Simulation summary

a-InGaZnO<sub>4</sub>, O atom (neighbours Ga at 1.83 Å (which has 4 O), In at 2.11 Å (6 O), In at 2.18 Å (5 O)), undefected host, quenched structure no. 8, broadening width 1 eV, energies corrected to reproduce the experimental peak in ZnO
functional: r2SCAN with half a core hole
remark: such values missed their lab check; a learned potential made the glass
O K-edge absorption onset at a cross section of 0.25 Mb: 531.47 eV
normalized first moment of the O K-edge XAS spectrum over 528–548 eV: 538.83 eV
energy of the 1st of 2 peaks in the oxygen K-edge X-ray absorption spectrum: 533.5 eV
O K-edge photoabsorption peak location (no. 2 of 2): 537.4 eV